Within HSE06 hybrid DFT, the (01-15) surface of Zr2Ru3Sb2 (R3m) (ending in Zr over Ru and Sb, from the bulk band edges) is found to have an ionization potential of 3.4 eV.

Within r2SCAN+rVV10, K4OBr2 (001) (I4/mmm) (K-terminated, with Br beneath, from the bulk band edges) is found to have an ionization potential of 2.6 eV.

AgCuIn2Se4 (101) (I-4) (Ag-terminated, with Se beneath, from the bulk band edges) was studied in r2SCAN+rVV10, where its ionization potential equals 5.2 eV.

zircon-type ScAsO4 (110) (terminated by 2 O, with ScAs beneath, from the bulk band edges) was studied in HSE06 hybrid DFT, where its ionization potential equals 9.4 eV.